Calculations on a neutral Al-on-Sb antisite (site 2 of 2) in trigonal In5AlP4Sb2 in P3m1 (vs. pure elements, 36 atoms/cell) with TM (remark: doubtful: it includes the strain energy of another functional's geometry) yield an E_form of 1.24 eV.
Calculations on Re substituting for Nb in monoclinic InNbO4 (substituted fraction x = 1/4) with HSE12s (remark: doubtful) yield a calculated maximum gap around the Fermi energy of 2.080 eV.